Computed values

Calculations on VPt3 (space group Pm-3m) (-1.5% uniaxial strain along [001]) with WC yield a magnetic moment per atom of 0.3 Bohr magnetons per atom. Measurements on unstrained VPt3 (Cu3Au type, Pm-3m) find a saturation moment per atom of 0.0253 μB (atomically ordered). With vdW-DF-cx, we obtain for RbBaAgVSe₄ (space group I4̄) a magnetic moment per atom of 0.1 Bohr magnetons per atom. With DFT (PBEsol), we obtain for Ni2PbO4 (space group Fd-3m) a magnetic moment per atom of 0.3 Bohr magnetons per atom. With PBEsol+SOC, we obtain for RbCeS2 (space group R-3m) (+2.4% uniaxial strain along [1-100]) a magnetic moment per atom of 0.2 Bohr magnetons per atom. Calculations on rhombohedral LaFeO₃ (space group R3̄c) with BEEF-vdW yield a magnetic moment per atom of 0.7 Bohr magnetons per atom. When LaFeO3 (orthorhombic perovskite, Pnma) is measured, the saturation moment per atom is 0.0088 μB (single crystal, in a saturating field, weak ferromagnetic moment of canted antiferromagnet, bulk). Calculations on LaCuMnGe₂ (space group I4̄m2) with PBEsol+SOC yield a magnetic moment per atom of 0.7 Bohr magnetons per atom. With AM05, we obtain for Fe₇Ga (space group I4/mmm) (+3% biaxial strain in the (110) plane, other dimensions held) a magnetic moment per atom of 2.1 Bohr magnetons per atom. With HSE06 hybrid DFT, we obtain for Na₂LiCe₃S₆ (space group C2/m) a magnetic moment per atom of 0.2 Bohr magnetons per atom.